Within PBEsol, the (111) surface of PdSn2 [Fm-3m] is found to have a work function Φ of 4.19 eV. Within r²SCAN, a (151) slab of Sc2PtGe6 [Cmmm, No. 65] is found to have a work function Φ of 4.43 eV. A (10-13) slab of Pd2HfGa [P6_3/mmc, No. 194] was studied in PBEsol, where its work function Φ equals 4.24 eV. The (11-20) surface of Mg2CuZn3 [R-3m] was studied in r²SCAN, where its work function Φ equals 4.34 eV. A (103) slab of Mg4Ga2N [I4_1/amd, No. 141] was studied in r²SCAN, where its work function Φ equals 3.46 eV. A (100) slab of Ni3Ga2Si4 [Immm, No. 71] (spin-unpolarized) was studied in r²SCAN, where its work function Φ equals 4.80 eV. A (102) slab of HfW2B3 [Pnma, No. 62] was studied in r²SCAN, where its work function Φ equals 4.52 eV. The (110) surface of La3BSb [Pm-3m] was studied in r²SCAN, where its work function Φ equals 2.14 eV. Within r²SCAN, a (001) slab of Cr8Ni3Al [C2/m, No. 12] is found to have a work function Φ of 4.63 eV. The (110) surface of Sc8InS4 [I4/m] was studied in r²SCAN, where its work function Φ equals 3.52 eV. The (100) surface of Hf5TiTe4 [Cmmm] was studied in r2SCAN+D4, where its work function Φ equals 3.99 eV. Within PBEsol, a (112) slab of MgPd5Te [P4/mmm, No. 123] is found to have a work function Φ of 4.70 eV. Within r²SCAN, the (113) surface of CaPd4Al [P4/mmm] is found to have a work function Φ of 4.03 eV. Within r²SCAN, the (130) surface of B33 TiNi [Cmcm] (no spin) is found to have a work function Φ of 3.92 eV. Within r²SCAN, a (0001) slab of Li9Hf27N32 [R-3m, No. 166] is found to have a work function Φ of 2.66 eV. A (131) slab of C49 hafnium disilicide [Cmcm, No. 63] was studied in r²SCAN, where its work function Φ equals 4.40 eV. In experiments on HfSi2 (Cmcm), the work function is 4.51 eV (298 K). A (151) slab of WGa2 [Cmcm, No. 63] was studied in r²SCAN, where its work function Φ equals 4.60 eV. Within r²SCAN, a (11-22) slab of WAlGe [P3_212, No. 153] is found to have a work function Φ of 4.59 eV. Within r²SCAN, a (061) slab of BaPtAs2 [Cmcm, No. 63] is found to have a work function Φ of 3.46 eV. A (111) slab of CuNi2O4 [Fd-3m, No. 227] was studied in r²SCAN, where its work function Φ equals 4.52 eV. Within r²SCAN, a (010) slab of Y5Pt2In4 [Pbam, No. 55] is found to have a work function Φ of 3.47 eV. A (010) slab of VNiB [Cmcm, No. 63] (spin-unpolarized) was studied in r²SCAN, where its work function Φ equals 4.87 eV. The (103) surface of FePd [P4/mmm] was studied in r²SCAN, where its work function Φ equals 4.72 eV. Within r²SCAN, the (10-10) surface of TiW4C5 [P63/mmc] is found to have a work function Φ of 4.90 eV. A (10-10) slab of trinickel silicide [P6_3/mmc, No. 194] (spin-unpolarized) was studied in r²SCAN, where its work function Φ equals 4.71 eV. A (131) slab of GdRu2Si [Cmcm, No. 63] was studied in r²SCAN, where its work function Φ equals 4.14 eV. Within r2SCAN+rVV10, a (310) slab of PtTlSb [F-43m, No. 216] is found to have a work function Φ of 4.15 eV. Within r²SCAN, a (100) slab of ThAuIn [F-43m, No. 216] is found to have a work function Φ of 3.73 eV. Within r²SCAN, the (02-21) surface of Pd4Sb [R-3m] is found to have a work function Φ of 4.82 eV. A (061) slab of YCoSi2 [Cmcm, No. 63] (spin-unpolarized) was studied in r²SCAN, where its work function Φ equals 3.96 eV. A (310) slab of SrNd2Os3Si9 [Fmm2, No. 42] was studied in r²SCAN, where its work function Φ equals 4.04 eV. A (112) slab of Ac2IrN3 [Immm, No. 71] was studied in r2SCAN+rVV10, where its work function Φ equals 3.34 eV.